We ran PBEsol+DMFT on D023 MnPd<sub>3</sub> (I4/mmm, no. 139) (-4.5% isotropic strain within the (001) plane) and found that its maximum PM-phase persistent d-shell moment is 4.039 μ_B and its largest instantaneous d-electron local moment is 4.122 μ_B.

When intermetallic Ti<sub>3</sub>Sn (Pm-3m, no. 221) is calculated with HSE06, the electronic DOS in a window of about ±0.2 eV centered on the Fermi energy is 0.678 states/eV per atom and the mean magnitude of the group velocity on the Fermi surface is 3.166 10⁵ m/s.

We ran PBEsol on cobalt manganese vanadium oxide (CoMn<sub>2</sub>VO<sub>6</sub>) (P1, no. 1) (at the lattice parameters of CoMn<sub>2</sub>NbO<sub>6</sub>) and found that its magnetization M is 0.20 μ_B/atom.

We ran r2SCAN+rVV10 on ZrSn2S4Se2 (C2/m) and found that its theoretical energy gap is 0.66 eV.

When tungsten niobium germanide (W<sub>2</sub>NbGe<sub>2</sub>) (P4/mbm, no. 127) is calculated with SevenNet-l3i5 (machine-learned potential), the Hill shear modulus is 69.75 GPa, the Hill Young's modulus E<sub>H</sub> is 188.5 GPa, the elastic modulus C<sub>11</sub> is 310.4 GPa, the elastic modulus C<sub>12</sub> is 159.5 GPa, the elastic modulus C<sub>13</sub> is 168.7 GPa and the elastic modulus C<sub>33</sub> is 288.3 GPa.

We ran LDA+SOC on intermetallic Rh<sub>7</sub>Sn (Fm-3m, no. 225) and found that its theoretical energy gap is 0.00 eV.

When Rb2Sn3Te5 (C2/m) is calculated with HISS, the conduction-band effective mass is 0.26 m_e.

When Ti4InC2O (P-6m2) is calculated with AM05, the electronic DOS in a window of about ±0.2 eV centered on the Fermi energy is 0.366 states/eV per atom.

When hafnium vanadium gallium carbide (HfV<sub>3</sub>Ga<sub>2</sub>C<sub>2</sub>) (P3m1, no. 156) is calculated with PBEsol, the theoretical energy gap is 0.00 eV.

We ran LDA on magnesium cadmium zinc sulfide (MgCdZn<sub>2</sub>S<sub>4</sub>) (R3m, no. 160) and found that its hole effective mass (harmonic mean over directions) is 0.496 m_e.

We ran ωB97X on α-quartz GeO<sub>2</sub> (P3<sub>1</sub>21, no. 152) (+0.75% [1-100] uniaxial strain) and found that its theoretical minimum direct band gap is 10.62 eV. Experiment gives unstrained GeO2 (hexagonal, quartz type, P3121) a band gap of 6.6 eV.

We ran PBEsol+DMFT on FeNi5 (Cmmm) and found that its theoretical energy gap is 0.00 eV.

When hafnium tin selenide (HfSn<sub>2</sub>Se<sub>6</sub>) (R-3, no. 148) (+1% isotropic strain within the (0001) plane) is calculated with rev-vdW-DF2, the V/N is 26.3 Å^3/atom.

We ran BEEF-vdW on gold bismuth oxide (Au<sub>3</sub>BiO<sub>6</sub>) (Cmmm, no. 65) and found that its electronic DOS in a window of about ±0.2 eV centered on the Fermi energy is 0.580 states/eV per atom.

When As<sub>2</sub>SeSBr<sub>2</sub> (Pm, no. 6) is calculated with r2SCAN+rVV10, the V/N is 26.0 Å^3/atom.

We ran MS2 on strontium tin oxide (Sr<sub>2</sub>SnO<sub>4</sub>) (P4<sub>2</sub>/ncm, no. 138) (+3.6% isotropic strain within the (001) plane) and found that its conduction-band effective mass is 0.40 m_e.

When lanthanum ruthenium silicide (La<sub>3</sub>Ru<sub>2</sub>Si<sub>3</sub>) (C2/m, no. 12) (at the lattice parameters of La<sub>3</sub>Ru<sub>2</sub>Ge<sub>3</sub>) is calculated with HSE03, the theoretical energy gap is 0.00 eV.

When intermetallic WPt<sub>5</sub> (P4/mmm, no. 123) (pressurized to 8 GPa) is calculated with PBEsol, the electronic DOS in a window of about ±0.2 eV centered on the Fermi energy is 1.152 states/eV per atom.

When calcium silver sulfide (CaAg<sub>2</sub>S<sub>2</sub>) (I4<sub>1</sub>/amd, no. 141) (at the lattice parameters of SrAg<sub>2</sub>S<sub>2</sub>) is calculated with HLE17, the theoretical minimum direct band gap is 2.600 eV.

When Sr3Sb2O8 (R-3m) (-2% biaxial strain in the (0001) plane) is calculated with r2SCAN, the theoretical minimum direct band gap is 3.366 eV.

We ran HSE06 on scandium manganese silicide (ScMnSi) (P4/nmm, no. 129) and found that its electronic DOS in a window of about ±0.2 eV centered on the Fermi energy is 0.463 states/eV per atom, its spin polarization around the Fermi energy is 2.35 % and its largest on-site spin moment is 3.438 μ_B.

When PtPd2Al (Fmmm) is calculated with MACE-MPA-0 (machine-learned potential), the E<sub>form</sub> is -0.67 eV per atom.

When tin zinc antimonide (Sn<sub>2</sub>ZnSb<sub>2</sub>) (P3m1, no. 156) is calculated with optB88-vdW, the E<sub>form</sub> is 0.08 eV per atom.

We ran MACE-MPA-0 (machine-learned potential) on intermetallic HfFeRhIn (P-42m, no. 111) and found that its E<sub>form</sub> is -0.41 eV per atom.

We ran PET-OMat-S (machine-learned potential) on Fe5Pt4Ni (P4/mmm) and found that its E<sub>form</sub> is -0.19 eV per atom.

When ordered Ta<sub>0.5</sub>Nb<sub>0.5</sub>Rh<sub>3</sub> (P4/mmm, no. 123) (-1.5% isotropic strain within the (001) plane) is calculated with AM05, the electronic DOS in a window of about ±0.2 eV centered on the Fermi energy is 0.525 states/eV per atom.

We ran HSE06 on Ti3MoGa2 (Cmmm) and found that its lowest ω<sub>opt</sub>(Γ) (< 0 if imaginary) is 107.4 cm^-1.

We ran r2SCAN on intermetallic La<sub>2</sub>Pd<sub>2</sub>Ag (Cmmm, no. 65) (-3% isotropic strain within the (001) plane) and found that its V/N is 23.8 Å^3/atom.

When intermetallic HfV<sub>5</sub>Cr<sub>2</sub> (I4/mmm, no. 139) is calculated with HSE06, the electronic DOS in a window of about ±0.2 eV centered on the Fermi energy is 1.142 states/eV per atom, the elastic modulus C<sub>11</sub> is 277.6 GPa, the elastic modulus C<sub>12</sub> is 153.0 GPa, the elastic modulus C<sub>13</sub> is 153.9 GPa, the elastic modulus C<sub>33</sub> is 282.0 GPa and the elastic modulus C<sub>44</sub> is -30.58 GPa.

When PdAuSb2 (P-3m1) (at 1 GPa) is calculated with r2SCAN, the volumetric change is -0.940 %.

We ran PET-OMat-S (machine-learned potential) on CdIn4Sb4S (R3m) and found that its Hill shear modulus is 15.74 GPa, its Hill Young's modulus E<sub>H</sub> is 41.64 GPa, its elastic modulus C<sub>11</sub> is 64.00 GPa, its elastic modulus C<sub>12</sub> is 28.96 GPa, its elastic modulus C<sub>13</sub> is 23.30 GPa and its elastic modulus C<sub>33</sub> is 73.71 GPa.

We ran SevenNet-0 (machine-learned potential) on sodium gold iodide (Na<sub>4</sub>AuI<sub>5</sub>) (R-3m, no. 166) and found that its lowest ω<sub>opt</sub>(Γ) (< 0 if imaginary) is -41.20 cm^-1.